[r2SCAN meta-GGA] rhombohedral AgCu8In3 (#160): enthalpy of formation = 0.0 eV atom⁻¹
[HSE06 hybrid DFT] monoclinic Al3AsSb2 (#8) (remark: doubtful: it includes the strain energy of another functional's geometry): enthalpy of formation = 0.0 eV atom⁻¹
[SevenNet-0 (machine-learned potential)] rhombohedral RuNi3Rh3Al (#160): enthalpy of formation = -0.2 eV atom⁻¹
[WC] cubic MgNi2Ga (#225): enthalpy of formation = -0.3 eV atom⁻¹
[r2SCAN meta-GGA] monoclinic Sc4N2Se3 (#12): enthalpy of formation = -2.0 eV atom⁻¹
[HSE06 hybrid DFT] rhombohedral YCr2AlO6 (#146): enthalpy of formation = -2.8 eV atom⁻¹
[DFT (PBEsol)] orthorhombic Ga5Sb2AsTe3 (#25): enthalpy of formation = -0.2 eV atom⁻¹
[rev-vdW-DF2] Pb2SeTe (Cm): enthalpy of formation = -0.4 eV atom⁻¹